DFT results

Y2Si3N4O3 melilite, (100) facet, film 7.6 angstroms in thickness; WC; calculated energy gap: 1.39 eV
BaSrZrTiO6 (space group F-43m); DFT (LDA) (remark: doubtful: the cell and its end members may not have kept one structure); alloy formation enthalpy from the Fm-3m parent compounds Ba2ZrTiO6 and Sr2ZrTiO6: 4.879 meV atom⁻¹
WMoCuAl5 (space group P4/mmm), Ni-on-Cu substitution, substituted fraction x = 1/4; SevenNet-0 (machine-learned potential); energy of substitution: -0.30 eV
β-Si3N4, (0001) facet, film 5.8 angstroms in thickness; SevenNet-0+D3(BJ) (machine-learned potential); E_surf: 3.02 J m-2 [lab value: Si3N4 (phase not stated): mean surface energy 1.8 J/m² (clean powder surface)]
GeSi3 (space group R3m), neutral Si vacancy (next to 4 Si), 28-site supercell, μ_Ge at the Ge-rich limit; MACE-MPA-0 (machine-learned potential); formation energy E_f: 2.16 eV
Zn5CdS2Se4 (space group R3); MACE-MPA-0 (machine-learned potential); Debye characteristic temperature from elastic data: 260.0 K
BiTeI (space group P3m1), nanosheet, 1-layer; PBE+D3(BJ) (remark: doubtful); E_vac − E_CBM: 3.92 eV
HfZrO4 (space group P-4m2), neutral Zr vacancy, 24-atom cell, from the pure elements; DFT-PBEsol (remark: doubtful: it includes the strain energy of another functional's geometry); formation energy E_f: 16.65 eV
Ca3MgSe4 (space group Pm-3m); DFT-PBEsol; vL (polycrystal): 5.077 km/s; S-wave velocity of the polycrystalline material: 3.002 km/s; Debye characteristic temperature from elastic data: 342.1 K
Pt3In2 (space group P6_3/mmc), (0001) facet, film 6.9 angstroms in thickness; DFT-PBE (remark: doubtful: it includes the strain energy of another functional's geometry); E_surf: 0.88 J m-2
TiV4Si3 (space group I4/mcm), (101) facet, film 4.2 angstroms in thickness; DFT-PBE; average distance from each atom to its closest neighbor: 2.428 Å; z_max − z_min of the slab's atomic positions: 2.639 Å; minimum distance between any two atoms: 2.353 Å
MgIn (space group P4/mmm), (101) surface, 13.1 Å film; PBE+D3(BJ) (remark: doubtful: it includes the strain energy of another functional's geometry); E_surf: 0.73 J m-2
alpha-quartz GeO2 (space group P3_221), (10-11) facet, film 10.5 angstroms in thickness; WC; calculated energy gap: 0.84 eV [lab value: bulk GeO2 (hexagonal, quartz type, P3121): band gap 6.6 eV]
GaAl2N3 (space group Pm); DFT (LDA) (remark: doubtful: it includes the strain energy of another functional's geometry); ΔHf: -1.43 eV/atom
YVAl6 (space group I4mm), (100) surface, 8.0 Å film; DFT (LDA); electron work function: 4.33 eV
Ga2AlPAs2 (space group P3m1), (11-20) facet, film 4.0 angstroms in thickness; PET-OMAD-S (machine-learned potential); E_surf: 0.64 J m-2
BiSbSeTe2 (space group P2_1/m), nanosheet, 1-layer; PBE+D3(BJ); ionization energy: 5.11 eV
ScInAl2N4 (space group Pm), C-on-N substitution (next to 3 Al and 1 In), substituted fraction x = 1/16; DFT-PBE; total spin magnetic moment of the cell: 1 μB; maximum atom-resolved spin moment: 0.321 μB
ZrTiPt2Si2 (space group Pmn2_1), Ga-on-Si substitution (next to 4 Pt, 3 Ti and 2 Zr), substituted fraction x = 1/8; DFT-r2SCAN; length of lattice vector a: 3.867 Å; cell parameter along the b axis: 6.511 Å; lattice parameter c: 7.488 Å; average nearest-neighbor distance at the 9-coordinate dopant site: 2.662 Å; relative change in mean atomic volume: 0.729 %
Mg3ZnCd2Te6 (space group Cm); DFT-PBEsol; cell volume per atom: 32.7 Å³ per atom
Si3Ge3N8 (space group C2); DFT-PBEsol; mean interatomic distance between silicon and its 4 nearest neighbouring atoms: 1.750 Å; mean interatomic distance between germanium and its 4 nearest neighbouring atoms: 1.844 Å
NbW2MoSe8 (space group Pmm2), Sb-on-W substitution (site 2 of 2), substituted fraction x = 1/4; PBE+D3(BJ); length of lattice vector a: 3.399 Å; cell parameter along the b axis: 12.66 Å; lattice parameter c: 5.851 Å; average nearest-neighbor distance at the 6-coordinate dopant site: 2.716 Å; relative change in mean atomic volume: 4.488 %
GaAl3As4 (space group Amm2), neutral Al-on-Ga antisite, pure-element reservoirs, 64-atom supercell; DFT-PBEsol; formation energy E_f: -0.26 eV
KGaF4 (space group I-4m2), (100) facet, film 11.2 angstroms in thickness; DFT-HSE06 (remark: doubtful: the result may owe much to the strain of another method's geometry); calculated smallest direct gap: 7.276 eV